Computed values

MnWB in P4/mbm, on the lattice of MoWB
functional: DFT (r2SCAN)
remark: doubtful
G_Hill: 128.1 GPa
Young's modulus (Voigt–Reuss–Hill average): 257.1 GPa
elastic stiffness constant C11: 298.2 GPa
elastic stiffness constant C12: -43.56 GPa
elastic stiffness constant C13: 7.30 GPa
elastic stiffness constant C33: 238.7 GPa

TiSn2O6 in P-31m
functional: DFT-PBEsol
G_Hill: 106.4 GPa
Young's modulus (Voigt–Reuss–Hill average): 271.4 GPa
elastic stiffness constant C11: 360.0 GPa
elastic stiffness constant C12: 161.9 GPa
elastic stiffness constant C13: 140.4 GPa

NbSnAs in P4/nmm, no. 129
functional: SevenNet-l3i5 (machine-learned potential)
G_Hill: 34.25 GPa
Young's modulus (Voigt–Reuss–Hill average): 94.33 GPa
elastic stiffness constant C11: 186.2 GPa
elastic stiffness constant C12: 155.2 GPa
elastic stiffness constant C13: 64.10 GPa
elastic stiffness constant C33: 218.9 GPa

MgPd5Cd2 in I4/mmm, on the lattice of MgPd5Zn2
functional: PET-MAD-S 1.6 (machine-learned potential)
G_Hill: 53.18 GPa
Young's modulus (Voigt–Reuss–Hill average): 146.5 GPa
elastic stiffness constant C11: 271.7 GPa
elastic stiffness constant C12: 123.1 GPa
elastic stiffness constant C13: 196.1 GPa
elastic stiffness constant C33: 223.6 GPa

Na4NiO4 in C2/m, no. 12
functional: PET-OMat-S (machine-learned potential)
G_Hill: 12.78 GPa
Young's modulus (Voigt–Reuss–Hill average): 34.27 GPa
Poisson's ratio (Hill): 0.341
aggregate compressional wave velocity V_P: 4.281 km s⁻¹
transverse elastic wave velocity in the polycrystal: 2.104 km s⁻¹
θ_D from elastic constants: 293.8 K

TeAsBr in C2/m
functional: rev-vdW-DF2
G_Hill: 7.52 GPa
Young's modulus (Voigt–Reuss–Hill average): 20.50 GPa
Poisson's ratio (Hill): 0.363

Ta2Nb4As3Bi3 in Cm, no. 8
functional: PET-OMAD-S (machine-learned potential)
G_Hill: 62.26 GPa
Young's modulus (Voigt–Reuss–Hill average): 162.4 GPa
Poisson's ratio (Hill): 0.305
aggregate compressional wave velocity V_P: 4.472 km s⁻¹
transverse elastic wave velocity in the polycrystal: 2.370 km s⁻¹
θ_D from elastic constants: 291.6 K

ScZr2Ag3Al3 in Amm2, no. 38
functional: PET-MAD-S 1.6 (machine-learned potential)
G_Hill: 49.30 GPa
Young's modulus (Voigt–Reuss–Hill average): 127.6 GPa
Poisson's ratio (Hill): 0.294
aggregate compressional wave velocity V_P: 5.204 km s⁻¹
transverse elastic wave velocity in the polycrystal: 2.809 km s⁻¹
θ_D from elastic constants: 351.9 K

AsPTe3 in C2/m, no. 12
functional: r²SCAN+D3(BJ)
G_Hill: 22.84 GPa
Young's modulus (Voigt–Reuss–Hill average): 56.45 GPa
Poisson's ratio (Hill): 0.236

C18H4Br4N4S4 in P-1, no. 2
functional: PET-OMat-S+D3(BJ) (machine-learned potential)
G_Hill: 9.28 GPa
Young's modulus (Voigt–Reuss–Hill average): 23.07 GPa
Poisson's ratio (Hill): 0.243

Hf5Mn4Cu in P4/mmm, no. 123
functional: MACE-MPA-0 (machine-learned potential)
G_Hill: 70.02 GPa
Young's modulus (Voigt–Reuss–Hill average): 176.5 GPa
elastic stiffness constant C11: 227.6 GPa
elastic stiffness constant C12: 67.12 GPa
elastic stiffness constant C13: 77.77 GPa
elastic stiffness constant C33: 204.6 GPa

CrV2NbN4 in R3m
functional: MACE-MPA-0 (machine-learned potential)
G_Hill: 89.44 GPa
Young's modulus (Voigt–Reuss–Hill average): 239.2 GPa
elastic stiffness constant C11: 363.5 GPa
elastic stiffness constant C12: 191.5 GPa
elastic stiffness constant C13: 192.2 GPa
elastic stiffness constant C33: 329.7 GPa

BaBiPO6 in P312, no. 149
functional: DFT-PBEsol
G_Hill: 41.11 GPa
Young's modulus (Voigt–Reuss–Hill average): 108.5 GPa
elastic stiffness constant C11: 207.0 GPa
elastic stiffness constant C12: 110.0 GPa
elastic stiffness constant C13: 52.14 GPa

Be2CdSe3 in Cc, no. 9
functional: PET-OMAD-S+D3(BJ) (machine-learned potential)
G_Hill: 33.93 GPa
Young's modulus (Voigt–Reuss–Hill average): 87.61 GPa
Poisson's ratio (Hill): 0.291
aggregate compressional wave velocity V_P: 4.681 km s⁻¹
transverse elastic wave velocity in the polycrystal: 2.541 km s⁻¹
θ_D from elastic constants: 314.4 K

Sr2TeI2 in P-3m1, no. 164
functional: PET-OMat-S+D3(BJ) (machine-learned potential)
G_Hill: 9.26 GPa
Young's modulus (Voigt–Reuss–Hill average): 23.70 GPa
elastic stiffness constant C11: 35.01 GPa
elastic stiffness constant C12: 11.69 GPa
elastic stiffness constant C13: 12.14 GPa
elastic stiffness constant C33: 22.63 GPa

ordered Mg0.25Zn0.75Pt in I4/mmm, no. 139
functional: PET-OMAD-S (machine-learned potential)
G_Hill: 67.91 GPa
Young's modulus (Voigt–Reuss–Hill average): 179.8 GPa
elastic stiffness constant C11: 248.0 GPa
elastic stiffness constant C12: 131.3 GPa
elastic stiffness constant C13: 140.5 GPa
elastic stiffness constant C33: 212.8 GPa

MgZrS2 in P63/mmc, no. 194
functional: MACE-MPA-0+D3(BJ) (machine-learned potential)
G_Hill: 64.07 GPa
Young's modulus (Voigt–Reuss–Hill average): 162.9 GPa
elastic stiffness constant C11: 197.0 GPa
elastic stiffness constant C12: 82.40 GPa
elastic stiffness constant C13: 72.19 GPa
elastic stiffness constant C33: 220.3 GPa

RbPtO6I in P312
functional: DFT-PBEsol
G_Hill: 25.42 GPa
Young's modulus (Voigt–Reuss–Hill average): 66.36 GPa
elastic stiffness constant C11: 160.3 GPa
elastic stiffness constant C12: 82.84 GPa
elastic stiffness constant C13: 20.76 GPa

Ti4ZrC2Se in P-6m2, no. 187
functional: PET-MAD-S 1.6 (machine-learned potential)
G_Hill: 49.72 GPa
Young's modulus (Voigt–Reuss–Hill average): 132.0 GPa
elastic stiffness constant C11: 209.0 GPa
elastic stiffness constant C12: 112.9 GPa
elastic stiffness constant C13: 66.14 GPa
elastic stiffness constant C33: 242.1 GPa

Ga3Se2S in P3m1, no. 156
functional: PET-OMat-S+D3(BJ) (machine-learned potential)
G_Hill: 20.36 GPa
Young's modulus (Voigt–Reuss–Hill average): 50.52 GPa
elastic stiffness constant C11: 101.4 GPa
elastic stiffness constant C12: 25.55 GPa
elastic stiffness constant C13: 9.81 GPa
elastic stiffness constant C33: 37.69 GPa

Re5Ni in P4/mmm, no. 123
functional: PET-OMat-S (machine-learned potential)
G_Hill: 140.8 GPa
Young's modulus (Voigt–Reuss–Hill average): 366.4 GPa
elastic stiffness constant C11: 517.7 GPa
elastic stiffness constant C12: 193.4 GPa
elastic stiffness constant C13: 239.5 GPa
elastic stiffness constant C33: 390.8 GPa

PdSnS in Pca21, no. 29
functional: DFT-PBEsol
G_Hill: 49.74 GPa
Young's modulus (Voigt–Reuss–Hill average): 130.1 GPa
Poisson's ratio (Hill): 0.307
aggregate compressional wave velocity V_P: 4.888 km s⁻¹
transverse elastic wave velocity in the polycrystal: 2.577 km s⁻¹
θ_D from elastic constants: 321.4 K

Nb3Pd4Si4 in Immm, no. 71
functional: MACE-MPA-0 (machine-learned potential)
G_Hill: 66.39 GPa
Young's modulus (Voigt–Reuss–Hill average): 177.4 GPa
Poisson's ratio (Hill): 0.336
aggregate compressional wave velocity V_P: 5.728 km s⁻¹
transverse elastic wave velocity in the polycrystal: 2.847 km s⁻¹
θ_D from elastic constants: 385.2 K

In4Al2Sb3As3 in P-4m2, no. 115, constrained to the In4Ga2Sb3As3 lattice
functional: DFT (r2SCAN)
G_Hill: 28.53 GPa
Young's modulus (Voigt–Reuss–Hill average): 72.86 GPa
elastic stiffness constant C11: 98.67 GPa
elastic stiffness constant C12: 23.71 GPa
elastic stiffness constant C13: 41.17 GPa

TiRh4Al5 in P4/mmm, no. 123
functional: PET-OMAD-S (machine-learned potential)
G_Hill: 90.98 GPa
Young's modulus (Voigt–Reuss–Hill average): 230.4 GPa
elastic stiffness constant C11: 283.1 GPa
elastic stiffness constant C12: 103.1 GPa
elastic stiffness constant C13: 120.1 GPa
elastic stiffness constant C33: 228.5 GPa

SrLu2HfO6 in R-3, no. 148, constrained to the SrLa2HfO6 lattice
functional: MACE-MPA-0+D3(BJ) (machine-learned potential)
G_Hill: 51.15 GPa
Young's modulus (Voigt–Reuss–Hill average): 126.3 GPa
elastic stiffness constant C11: 180.3 GPa
elastic stiffness constant C12: 56.58 GPa
elastic stiffness constant C13: 24.25 GPa
elastic stiffness constant C33: 152.7 GPa

Ti2InTe4 in P2/m, no. 10
functional: DFT-PBEsol
G_Hill: 18.32 GPa
Young's modulus (Voigt–Reuss–Hill average): 46.01 GPa
Poisson's ratio (Hill): 0.255
aggregate compressional wave velocity V_P: 3.080 km s⁻¹
transverse elastic wave velocity in the polycrystal: 1.765 km s⁻¹
θ_D from elastic constants: 189.8 K

Ba2PtNiO6 in Fm-3m
functional: MACE-MPA-0 (machine-learned potential)
G_Hill: 56.65 GPa
Young's modulus (Voigt–Reuss–Hill average): 145.8 GPa
Poisson's ratio (Hill): 0.286
aggregate compressional wave velocity V_P: 5.004 km s⁻¹
transverse elastic wave velocity in the polycrystal: 2.738 km s⁻¹
θ_D from elastic constants: 379.7 K

Pb3ZnSe4 in R-3m, no. 166
functional: PET-OMAD-S (machine-learned potential)
G_Hill: 13.91 GPa
Young's modulus (Voigt–Reuss–Hill average): 38.38 GPa
elastic stiffness constant C11: 60.29 GPa
elastic stiffness constant C12: 48.85 GPa
elastic stiffness constant C13: 43.63 GPa
elastic stiffness constant C33: 89.02 GPa

Fe4Co4SiGe3 in Cc
functional: PET-OMat-S (machine-learned potential)
G_Hill: 56.85 GPa
Young's modulus (Voigt–Reuss–Hill average): 152.0 GPa
highest Γ-point phonon frequency of the simulation cell: 360.5 cm^-1
energy relative to the Pm ordering: -1.338 meV per atom
Poisson's ratio (Hill): 0.337
aggregate compressional wave velocity V_P: 5.258 km s⁻¹

In2CO in R-3m, no. 166
functional: MACE-MPA-0 (machine-learned potential)
G_Hill: 26.29 GPa
Young's modulus (Voigt–Reuss–Hill average): 73.27 GPa
elastic stiffness constant C11: 159.8 GPa
elastic stiffness constant C12: 92.51 GPa
elastic stiffness constant C13: 78.77 GPa
elastic stiffness constant C33: 219.6 GPa

Fe4Ni5 in I4/mmm, no. 139
functional: DFT-PBEsol
remark: doubtful: the cell is unstable against strain in DFT
G_Hill: 75.31 GPa
Young's modulus (Voigt–Reuss–Hill average): 201.9 GPa
elastic stiffness constant C11: 320.1 GPa
elastic stiffness constant C12: 127.2 GPa
elastic stiffness constant C13: 185.8 GPa
elastic stiffness constant C33: 260.7 GPa